Within PBE0-D3(BJ)//ωB97X-D3(BJ), the reactant complex of the gas-phase reaction Hf(N(CH3)2)3Cp + cyclo[NHSiH2NHSiH2] → Hf(NHSiH2NHSiH2(cyclo[CHCHCHCHCH]))(N(CH3)2)3 (singlet; second reactant: a molecular model of a silazane ring of two Si; surface modeled: silicon nitride) (remark: not checked against measurements; a structure keeps a stray imaginary mode) is found to have a H − H(separated reactants) at 298 K of -47.7 kJ/mol.
Within ωB97M-V//ωB97X-D3(BJ), the exit-channel complex of the gas-phase protolysis Zr(N(CH3)2)4 + CH3OH ⟶ Zr(N(CH3)2)3(CH3O) + HN(CH3)2 (spin singlet) (remark: not checked against measurements) is found to have a H − H(separated reactants) at 298 K of -137.6 kJ/mol.
Within r2SCAN-D4//ωB97X-D3(BJ), the initial complex of ZrH2F2 with AlH3 on the gas-phase ligand-exchange pathway to ZrH3F + AlH2F (spin singlet) (remark: not checked against measurements) is found to have a H − H(separated reactants) at 298 K of -170.5 kJ/mol.
Within r2SCAN-D4//ωB97X-D3(BJ), the reactant complex of the gas-phase ligand exchange Ti(CH3)Cl3 + SiH3N(CH3)2 → Ti(N(CH3)2)Cl3 + SiH3CH3 (singlet) (remark: not checked against measurements) is found to have a H − H(separated reactants) at 298 K of -28.5 kJ/mol.
Within r2SCAN-D4//ωB97X-D3(BJ), the exit-channel complex of the gas-phase silylation Ti(CH3CH(CH3)O)4 + SiH4 ⟶ Ti(CH3CH(CH3)O)3(SiH3) + CH3CH(CH3)OH (spin singlet) (remark: not checked against measurements) is found to have a H − H(separated reactants) at 298 K of 105.4 kJ/mol.
the reactant complex of the gas-phase ligand exchange MoHCp(CO)3 + Al(CH3)3 → Mo(CH3)Cp(CO)3 + AlH(CH3)2 (spin singlet) was studied in r2SCAN-D4//ωB97X-D3(BJ) (remark: not checked against measurements), where its H − H(separated reactants) at 298 K equals -34.4 kJ/mol.
Within ωB97M-V//ωB97X-D3(BJ), the reactant complex of the gas-phase protolysis Ta(CH3O)(CH3)3Cl + CH3OH → Ta(CH3O)2(CH3)3 + HCl (singlet) (remark: not checked against measurements) is found to have a H − H(separated reactants) at 298 K of -32.2 kJ/mol.
the product complex of the gas-phase ligand exchange RuHCl3 + BH3 → RuH2Cl2 + BH2Cl (singlet) was studied in PW6B95-D3(BJ)//ωB97X-D3(BJ) (remark: not checked against measurements; a ground state's spin is unsure), where its H − H(separated reactants) at 298 K equals -135.9 kJ/mol.